Calculated properties

With r2SCAN meta-GGA, we obtain for YGa2 (space group I41/amd) a volume-normalized absorption cross section of a small nanosphere in water (400–700 nm) of 13 μm²/μm³ and a volume-normalized absorption cross section of a small nanosphere in water (700–1350 nm) of 9.2 μm²/μm³. With r2SCAN meta-GGA, we obtain for eta-Al2NiTi3N a volume-normalized absorption cross section of a small nanosphere in water (400–700 nm) of 16 μm²/μm³ and a volume-normalized absorption cross section of a small nanosphere in water (700–1350 nm) of 5.0 μm²/μm³. Calculations on Au2AgBa2 (space group C2/m, monoclinic) with r2SCAN meta-GGA yield a volume-normalized absorption cross section of a small nanosphere in water (400–700 nm) of 35 μm²/μm³ and a volume-normalized absorption cross section of a small nanosphere in water (700–1350 nm) of 8.0 μm²/μm³. With r2SCAN meta-GGA, we obtain for Ti8C3N (space group P63mc, hexagonal) a volume-normalized absorption cross section of a small nanosphere in water (400–700 nm) of 17 μm²/μm³ and a volume-normalized absorption cross section of a small nanosphere in water (700–1350 nm) of 5.4 μm²/μm³. Calculations on Ni3Pd2In8 (space group Cmmm) with r2SCAN meta-GGA yield a volume-normalized absorption cross section of a small nanosphere in water (400–700 nm) of 17 μm²/μm³ and a volume-normalized absorption cross section of a small nanosphere in water (700–1350 nm) of 5.8 μm²/μm³. Calculations on SnCo4U (space group F-43m, cubic) with r2SCAN meta-GGA yield a volume-normalized absorption cross section of a small nanosphere in water (400–700 nm) of 10 μm²/μm³ and a volume-normalized absorption cross section of a small nanosphere in water (700–1350 nm) of 2.8 μm²/μm³. With r2SCAN meta-GGA, we obtain for AlZn2CuY4 (space group R-3m, rhombohedral) a volume-normalized absorption cross section of a small nanosphere in water (400–700 nm) of 15 μm²/μm³ and a volume-normalized absorption cross section of a small nanosphere in water (700–1350 nm) of 7.0 μm²/μm³. With r²SCAN+rVV10, we obtain for Pt4CaBa2Sb3 (space group P-4m2, tetragonal) a volume-normalized absorption cross section of a small nanosphere in water (400–700 nm) of 19 μm²/μm³ and a volume-normalized absorption cross section of a small nanosphere in water (700–1350 nm) of 7.4 μm²/μm³. Calculations on Co3Fe (space group P4/mmm, tetragonal) with r2SCAN meta-GGA yield a volume-normalized absorption cross section of a small nanosphere in water (400–700 nm) of 14 μm²/μm³ and a volume-normalized absorption cross section of a small nanosphere in water (700–1350 nm) of 4.4 μm²/μm³. With r2SCAN meta-GGA, we obtain for AgCu2La (space group Cmcm, orthorhombic) a volume-normalized absorption cross section of a small nanosphere in water (400–700 nm) of 25 μm²/μm³ and a volume-normalized absorption cross section of a small nanosphere in water (700–1350 nm) of 4.6 μm²/μm³. With r2SCAN meta-GGA, we obtain for AlMg5Y6 (space group Cmmm, orthorhombic) a volume-normalized absorption cross section of a small nanosphere in water (400–700 nm) of 18 μm²/μm³ and a volume-normalized absorption cross section of a small nanosphere in water (700–1350 nm) of 6.1 μm²/μm³. Calculations on ZnAg4Ba5 (space group P4/mmm, tetragonal) with r2SCAN meta-GGA yield a volume-normalized absorption cross section of a small nanosphere in water (400–700 nm) of 23 μm²/μm³ and a volume-normalized absorption cross section of a small nanosphere in water (700–1350 nm) of 16 μm²/μm³. Calculations on CuHoSb2 (space group P4/nmm, tetragonal) with r2SCAN meta-GGA yield a volume-normalized absorption cross section of a small nanosphere in water (400–700 nm) of 13 μm²/μm³ and a volume-normalized absorption cross section of a small nanosphere in water (700–1350 nm) of 6.0 μm²/μm³. With r2SCAN meta-GGA, we obtain for Au3MgCa3 (space group Cmcm, orthorhombic) a volume-normalized absorption cross section of a small nanosphere in water (400–700 nm) of 35 μm²/μm³ and a volume-normalized absorption cross section of a small nanosphere in water (700–1350 nm) of 4.7 μm²/μm³. Calculations on Sc2IrGa3 (space group P63/mmc) with r2SCAN meta-GGA yield a volume-normalized absorption cross section of a small nanosphere in water (400–700 nm) of 12 μm²/μm³ and a volume-normalized absorption cross section of a small nanosphere in water (700–1350 nm) of 3.7 μm²/μm³. Calculations on Ti4HfN4 (space group I4/m, tetragonal) with r2SCAN meta-GGA yield a volume-normalized absorption cross section of a small nanosphere in water (400–700 nm) of 22 μm²/μm³ and a volume-normalized absorption cross section of a small nanosphere in water (700–1350 nm) of 4.5 μm²/μm³. With r2SCAN meta-GGA, we obtain for Cu2TaHfGe4 (space group P4mm, tetragonal) a volume-normalized absorption cross section of a small nanosphere in water (400–700 nm) of 11 μm²/μm³ and a volume-normalized absorption cross section of a small nanosphere in water (700–1350 nm) of 3.2 μm²/μm³. Calculations on Ag2LaSb2 (space group Cmcm, orthorhombic) with r²SCAN+rVV10 yield a volume-normalized absorption cross section of a small nanosphere in water (400–700 nm) of 15 μm²/μm³ and a volume-normalized absorption cross section of a small nanosphere in water (700–1350 nm) of 7.1 μm²/μm³. Calculations on AlPdIrTi (space group I-4m2, tetragonal) with r2SCAN meta-GGA yield a volume-normalized absorption cross section of a small nanosphere in water (400–700 nm) of 9.6 μm²/μm³ and a volume-normalized absorption cross section of a small nanosphere in water (700–1350 nm) of 3.4 μm²/μm³. With r²SCAN+U, we obtain for quadruple perovskite Mn7PrO12 (space group C2/m, monoclinic) a volume-normalized absorption cross section of a small nanosphere in water (400–700 nm) of 11 μm²/μm³ and a volume-normalized absorption cross section of a small nanosphere in water (700–1350 nm) of 21 μm²/μm³. With r2SCAN meta-GGA, we obtain for Zn2PtHf (space group F-43m, cubic) a volume-normalized absorption cross section of a small nanosphere in water (400–700 nm) of 15 μm²/μm³ and a volume-normalized absorption cross section of a small nanosphere in water (700–1350 nm) of 2.9 μm²/μm³. With r2SCAN meta-GGA, we obtain for SnGaInAg (space group Pmm2, orthorhombic) a volume-normalized absorption cross section of a small nanosphere in water (400–700 nm) of 6.6 μm²/μm³ and a volume-normalized absorption cross section of a small nanosphere in water (700–1350 nm) of 1.7 μm²/μm³. With r2SCAN meta-GGA, we obtain for CaMg2Si2 (space group I4/mmm) a volume-normalized absorption cross section of a small nanosphere in water (400–700 nm) of 12 μm²/μm³ and a volume-normalized absorption cross section of a small nanosphere in water (700–1350 nm) of 3.8 μm²/μm³. With r2SCAN meta-GGA, we obtain for Zn5Ag6 (space group C2/m, monoclinic) a volume-normalized absorption cross section of a small nanosphere in water (400–700 nm) of 13 μm²/μm³ and a volume-normalized absorption cross section of a small nanosphere in water (700–1350 nm) of 2.4 μm²/μm³.